| formula | system | method | remark | +2/+1 CTL referenced to the 4H-SiC VBM [eV] | +1/0 CTL referenced to the 4H-SiC VBM [eV] | 0/-1 CTL referenced to the 4H-SiC VBM [eV] | -1/-2 CTL referenced to the 4H-SiC VBM [eV] |
|---|---|---|---|---|---|---|---|
| interstitial C close to the interface of a nitrided SiO2 layer on 4H-SiC(11-20) | 7.3 Å into the 4H-SiC from interface 2, bonded to 1 C + 2 Si at charge +2, bonded to 1 C + 3 Si at charge -2 | HISS | one site in one model; the same calculation in HSE06 missed its lab check | 1.01 | 1.74 | 3.13 | 3.31 |